formula	space group	case	method	remark	result
Ba3SiO5	I4/mcm	Be substituting for Si, 1 in 4	r2SCAN meta-GGA	-	total magnetic moment per cell 2 μB; highest spin magnetic moment among all atomic sites 0.395 μB
Al4PAsSb2	P3m1	point defect V_Sb^× (site 2 of 2), supercell size: 32 atoms	DFT-LDA	doubtful	total magnetic moment per cell 0.333 μB; highest spin magnetic moment among all atomic sites 0.041 μB
Cd3SSe2	Cc	P substituting for S, 1 in 6	r2SCAN meta-GGA	doubtful: the moment doesn't fit the electron count, so bands are partly filled on this k-mesh	total magnetic moment per cell 0.739 μB; highest spin magnetic moment among all atomic sites 0.216 μB
sphalerite ZnSe	-	point defect Ni_Zn, 12.5% Ni-doped	AK13	-	total magnetic moment per cell 2 μB; highest spin magnetic moment among all atomic sites 1.313 μB
Gd2Ti2O7 pyrochlore	-	point defect La_Gd, 1/8 substitution	mBEEF	-	total magnetic moment per cell 49.01 μB; highest spin magnetic moment among all atomic sites 6.818 μB
CuFe2S3 (copper iron sulfide)	Pnma	point defect Cl_S (next to 2 Cu and 2 Fe), 1/12 substitution	PBEsol+SOC	-	total magnetic moment per cell 0.420 μB; highest spin magnetic moment among all atomic sites 0.146 μB; maximum on-site orbital magnetic moment (absolute value) 0.002 μB
Ba3W2O9	R-3c	Zn substituting for W, 1 in 4	DFT (PBEsol)	-	total magnetic moment per cell 4 μB; highest spin magnetic moment among all atomic sites 0.643 μB
CaF2 (calcium fluoride)	Fm-3m	point defect Nb_Ca, 12.5% Nb-doped	mTASK	doubtful: a missing or small moment may come from starting with too little spin, or none	total magnetic moment per cell 1 μB; highest spin magnetic moment among all atomic sites 0.820 μB